| Crystal | Case | Functional | Remark | Initial-state ΔBE(Zn 1s) vs. the Zn mean in the defect-free film [eV] | Initial-state Zn 1s core-level binding energy shift relative to the same atom in the defect-free structure [eV] |
|---|---|---|---|---|---|
| underdense amorphous InGaZnO4 of density 5.53 g/cm³ | Zn atom (bonded to 5 O; 3.31 Å from the defect) at an O vacancy holding one H (charge +1; as H on metal; the missing O was bonded to 3 In and 1 Zn; nearest metals In at 1.8 Å, In at 2.5 Å, In at 2.8 Å, In at 2.9 Å and Zn at 3.0 Å) | r²SCAN | not checked against measurements; a learned potential made the glass; without the cell's charged background, about 0.2 eV higher per unit of positive charge; with the core hole its sign may differ | -0.02 | 0.09 |